DFT results

Q: What does HSE06 on r2SCAN geometries give for an O atom (bonded to 1 In, 1 Ga and 1 Zn at 1.81 to 2.09 Å) in low-density amorphous InGaZnO4 (5.24 g/cm³) (quenched, defect-free, sample ID 7) (remark: such values missed their lab check; a learned potential made the glass)?
A: The quadrupole coupling C_Q of ¹⁷O is 5.39 MHz.